Crystal  Case  Functional  Remark  ⁷¹Ga quadrupole coupling C_Q (eQV_zz/h) [MHz]
amorphous InGaZnO4 with a low mass density of 5.53 g cm⁻³  Ga atom (bonded to 4 O; 2.00 Å from the defect) at an O vacancy (charge +2; the missing O was bonded to 1 In, 1 Ga and 1 Zn; nearest metals Ga at 2.0 Å, Zn at 2.1 Å, In at 2.3 Å, Ga at 2.6 Å and Ga at 3.3 Å)  HSE06 on r2SCAN geometries  such values missed their lab check; a learned potential made the glass; includes a lasting rearrangement of the glass  -15.4